{"formula": "C10H16Cl4N6Pd", "sg": "P-1", "xc": "r2SCAN+rVV10", "bulk modulus B_0 [GPa]": 16}
{"formula": "CaCoRhGe2", "sg": "I-4m2", "xc": "r²SCAN", "bulk modulus B_0 [GPa]": 100}
{"formula": "MnFe3B4", "sg": "Pmm2", "xc": "r²SCAN", "bulk modulus B_0 [GPa]": 241}
{"formula": "Ca2ZnZrS5", "sg": "Cmc2_1", "xc": "r²SCAN", "bulk modulus B_0 [GPa]": 44}